Crystal; Space group; Theory; Result
Nb2Cr4C3; #62; r2SCAN meta-GGA; "ρ_calc 6.85 g cm⁻³; signed distance to the hull of all other phases (positive above) 60 meV per atom; atomization energy per atom 5.74 eV atom⁻¹; density of states at the Fermi level 0.22 per eV per atom"
La2Co2S5; #62; r2SCAN+rVV10; "ρ_calc 5.22 g cm⁻³; signed distance to the hull of all other phases (positive above) 62 meV per atom; atomization energy per atom 5.33 eV atom⁻¹"
Ag2S2O5; P1; r2SCAN+rVV10; "ρ_calc 4.79 g cm⁻³; signed distance to the hull of all other phases (positive above) 40 meV per atom; atomization energy per atom 3.92 eV atom⁻¹"
Ta2PbSe; #129; r2SCAN meta-GGA; "ρ_calc 11.79 g cm⁻³; signed distance to the hull of all other phases (positive above) 23 meV per atom; atomization energy per atom 5.69 eV atom⁻¹; density of states at the Fermi level 0.61 per eV per atom"
Ba3CaH7; #63; r2SCAN meta-GGA; "ρ_calc 3.38 g cm⁻³; signed distance to the hull of all other phases (positive above) 53 meV per atom; atomization energy per atom 2.80 eV atom⁻¹; density of states at the Fermi level 0.29 per eV per atom"
Hg2OS; #14; r2SCAN+rVV10; "ρ_calc 9.02 g cm⁻³; signed distance to the hull of all other phases (positive above) 4 meV per atom; atomization energy per atom 2.41 eV atom⁻¹"
BiGa2O5; Pnma; r2SCAN+rVV10; "ρ_calc 7.73 g cm⁻³; signed distance to the hull of all other phases (positive above) 49 meV per atom; atomization energy per atom 4.59 eV atom⁻¹"
ScGe3As5; #156; r2SCAN+rVV10; "ρ_calc 5.21 g cm⁻³; signed distance to the hull of all other phases (positive above) 39 meV per atom; atomization energy per atom 3.89 eV atom⁻¹; density of states at the Fermi level 0.09 per eV per atom"